| compound | space group | system | theory | result |
|---|---|---|---|---|
| wurtzite InAs | - | uniaxial strain ∥ [0001]: +1.6% | vdW-DF2 | strain energy Es 1.771 meV atom⁻¹; σ (uniaxial, tension positive) 1.122 GPa |
| LiVTe2 | P6_3/mmc | (0001) plane strained biaxially by -1% | GGA-PBEsol | strain energy Es 1.626 meV atom⁻¹; average of the two in-plane principal stresses (tension taken as positive) -1.223 GPa |
| InGaAl2P4 | Cm | (001) plane strained biaxially by -3% | GGA-PBEsol | strain energy Es 17.70 meV atom⁻¹; average of the two in-plane principal stresses (tension taken as positive) -4.491 GPa |
| SrTiPt2Ga | I-4m2 | -1% biaxial strain in the (001) plane | PET-OMAD-S (machine-learned potential) | strain energy Es 1.404 meV atom⁻¹; average of the two in-plane principal stresses (tension taken as positive) -1.152 GPa |